First-principles data

Crystal  Space group  Functional  Result
tetragonal MgGa2GeN4  I-42m, tetragonal  a calculation of effective masses (r²SCAN on HSE06's structure, without spin-orbit coupling)  electron density-of-states effective mass 0.21 m_0; hole DOS mass 1.93 m_0; mean hole effective mass m_h* 1.12 m_0; minimum interband spacing to the next-higher band over near-edge electron states 1.13 eV; electron effective mass in the lightest direction 0.21 m_0; m*_e along the heaviest axis 0.22 m_0
TlCrO3  Pnma  r²SCAN+U+rVV10, without spin-orbit coupling, at 300 K  electron density-of-states effective mass 0.37 m_0; hole DOS mass 3.18 m_0
Ba3Hf2O7  I4/mmm  r²SCAN  electron density-of-states effective mass 1.40 m_0; hole DOS mass 8.43 m_0; minimum interband spacing to the next-higher band over near-edge electron states 0.00 eV; electron effective mass in the lightest direction 0.47 m_0; m*_e along the heaviest axis 3.69 m_0; energy of the lowest opposite-spin conduction state above the conduction band minimum 0.00 eV
Rb2HgCl2F2  I4/mmm  r²SCAN  electron density-of-states effective mass 0.60 m_0; hole DOS mass 6.83 m_0; minimum interband spacing to the next-higher band over near-edge electron states 3.83 eV; electron effective mass in the lightest direction 0.47 m_0; m*_e along the heaviest axis 0.69 m_0; energy of the lowest opposite-spin conduction state above the conduction band minimum 0.00 eV
TlPaO3  Pm-3m  r²SCAN  electron density-of-states effective mass 4.85 m_0; hole DOS mass 1.79 m_0; minimum interband spacing to the next-higher band over near-edge electron states 0.31 eV; electron effective mass in the lightest direction 2.60 m_0; m*_e along the heaviest axis 2.60 m_0; energy of the lowest opposite-spin conduction state above the conduction band minimum 0.00 eV
spinel tin nitride  Fd-3m, cubic  r²SCAN+rVV10  electron density-of-states effective mass 0.12 m_0; hole DOS mass 15.57 m_0; minimum interband spacing to the next-higher band over near-edge electron states 1.27 eV; electron effective mass in the lightest direction 0.13 m_0; m*_e along the heaviest axis 0.13 m_0; energy of the lowest opposite-spin conduction state above the conduction band minimum 0.00 eV
Cu2InAlSe2S2  P1  r²SCAN, at 300 K  electron density-of-states effective mass 0.16 m_0; hole DOS mass 1.60 m_0
BiGaO3  Pcca  r²SCAN+rVV10  electron density-of-states effective mass 0.36 m_0; hole DOS mass 2.48 m_0; minimum interband spacing to the next-higher band over near-edge electron states 1.65 eV; electron effective mass in the lightest direction 0.34 m_0; m*_e along the heaviest axis 0.38 m_0; energy of the lowest opposite-spin conduction state above the conduction band minimum 0.00 eV
MgZnSe2  P-4m2  r²SCAN+rVV10, without spin-orbit coupling, at 300 K  electron density-of-states effective mass 0.17 m_0; hole DOS mass 2.63 m_0
monoclinic cobalt diarsenide  -  r²SCAN+rVV10  electron density-of-states effective mass 1.67 m_0; hole DOS mass 1.01 m_0; minimum interband spacing to the next-higher band over near-edge electron states 0.00 eV; electron effective mass in the lightest direction 0.53 m_0; m*_e along the heaviest axis 2.00 m_0; energy of the lowest opposite-spin conduction state above the conduction band minimum 0.00 eV
Ga2GeO5  Pnnm  r²SCAN  electron density-of-states effective mass 0.32 m_0; hole DOS mass 6.07 m_0; minimum interband spacing to the next-higher band over near-edge electron states 2.66 eV; electron effective mass in the lightest direction 0.31 m_0; m*_e along the heaviest axis 0.33 m_0; energy of the lowest opposite-spin conduction state above the conduction band minimum 0.00 eV
chalcopyrite silver gallium sulfide  I-42d, tetragonal  r²SCAN  electron density-of-states effective mass 0.18 m_0; hole DOS mass 1.20 m_0; minimum interband spacing to the next-higher band over near-edge electron states 1.50 eV; electron effective mass in the lightest direction 0.18 m_0; m*_e along the heaviest axis 0.20 m_0; energy of the lowest opposite-spin conduction state above the conduction band minimum 0.00 eV